Calculated properties

| Crystal | Symmetry | Case | Functional | Remark | Result |
|---|---|---|---|---|---|
| trigonal BiGaHRb | P3m1 | neutral v(Bi) center, 36-atom simulation cell | DFT (PBEsol) | doubtful | total spin magnetic moment of the cell 0.492 μ_B; highest spin magnetic moment among all atomic sites 0.009 μ_B |
| As2Se3 | C2/m | Mn substituting for As (6-fold site), 1 in 12 | PBEsol+SOC | - | total spin magnetic moment of the cell 3.997 μ_B; highest spin magnetic moment among all atomic sites 3.586 μ_B; maximum magnitude of the site-projected orbital moment 0.026 μ_B |
| hexagonal AgCa2P3Zn2 | P63/mmc | neutral v(Ag) center, 48-atom simulation cell | r2SCAN+rVV10 | doubtful | total spin magnetic moment of the cell 0.250 μ_B; highest spin magnetic moment among all atomic sites 0.041 μ_B |
| CrPt6Cu | Fm-3m | neutral Cu vacancy, 32-atom cell | PBEsol+SOC | doubtful | total spin magnetic moment of the cell 8.639 μ_B |
| cubic HfMg4O8Sn | F-43m | Sb(Sn) center, 1 out of 4 | r2SCAN meta-GGA | - | total spin magnetic moment of the cell 1 μ_B; highest spin magnetic moment among all atomic sites 0.144 μ_B |
| anatase O2Ti | I41/amd | Rh(Ti) center, 1 out of 10 | PBEsol+SOC | doubtful: the moment doesn't fit the electron count, so bands are partly filled on this k-mesh | total spin magnetic moment of the cell 0.834 μ_B; highest spin magnetic moment among all atomic sites 0.494 μ_B; maximum magnitude of the site-projected orbital moment 0.473 μ_B |
| rhombohedral AgI6Na2Y | R3 | neutral v(I) center (4-fold site), 30-atom simulation cell | vdW-DF2 | - | total spin magnetic moment of the cell 1 μ_B; highest spin magnetic moment among all atomic sites 0.205 μ_B |
| zincblende InN | - | W(In) center, 1 out of 27 | r2SCAN meta-GGA | doubtful | total spin magnetic moment of the cell 0.314 μ_B; highest spin magnetic moment among all atomic sites 0.083 μ_B |
| rhombohedral HfO6PbSc2 | R3 | Cd(Sc) center (site 2 of 2), 1 out of 8 | TM | - | total spin magnetic moment of the cell 1 μ_B; highest spin magnetic moment among all atomic sites 0.207 μ_B |
| monoclinic O4VZr | P2/c | neutral Zr(V) center, 24-atom simulation cell | r2SCAN+rVV10 | - | total spin magnetic moment of the cell 3 μ_B; highest spin magnetic moment among all atomic sites 0.832 μ_B |
| Ag2CdGeS4 | Pmn21 | V substituting for Ag, 1 in 8 | DFT-LDA | - | total spin magnetic moment of the cell 3.926 μ_B; highest spin magnetic moment among all atomic sites 2.870 μ_B |
| tetragonal NaO2Rb5Te | P4/mmm | neutral v(Na) center, 36-atom simulation cell | r2SCAN meta-GGA | - | total spin magnetic moment of the cell 1 μ_B; highest spin magnetic moment among all atomic sites 0.369 μ_B |
| rhombohedral CCdN2 | R-3m | Cr(Cd) center, 1 out of 8 | DFT-LDA | - | total spin magnetic moment of the cell 4 μ_B; highest spin magnetic moment among all atomic sites 3.469 μ_B |
| cubic Fe4LaO12Sr3 | Im-3m | neutral C(i) center, 40-atom simulation cell | r2SCAN meta-GGA | doubtful | total spin magnetic moment of the cell 34.18 μ_B |
| quartz-type GeO2 | - | Pd(Ge) center, 1 out of 9 | r2SCAN meta-GGA | - | total spin magnetic moment of the cell 2 μ_B; highest spin magnetic moment among all atomic sites 0.794 μ_B |
| monoclinic Gd2O4Zn | C2/m | neutral v(Gd) center (site 2 of 2), 28-atom simulation cell | SOGGA | - | total spin magnetic moment of the cell 46 μ_B; highest spin magnetic moment among all atomic sites 6.749 μ_B |